compound; space group; system; functional; remark; conduction-band effective mass [m_e]
AlGaS3; Cmc21; sheet, number of layers: 2; LDA; -; 0.33
BeZnSn2As4; I-4; -; PBEsol; -; 0.04
Ga3AlInP3As2; Cm; -; PBEsol; -; 0.09
Tl3In2I5; C2/m; -; HISS; doubtful; 0.30
Ga2Te5; Cmc21; sheet, number of layers: 2; LDA; -; 0.22
CuI2Br; P21/m; -; HSE06; -; 1.78
In2ScYN4; P21/m; -; PBEsol; -; 0.16
Cd4ZnS4Se; R3m; -; r²SCAN+D4; -; 0.15
Au2CaGeS2Se2; C2; -; TM; -; 0.33
Ag3LiK4Se4; I-42m; -; vdW-DF; -; 0.19
BiCd2SbAs2O10; P1; -; PBEsol; -; 1.25
AlCd2CuSe4; I-4; -; r2SCAN; -; 0.11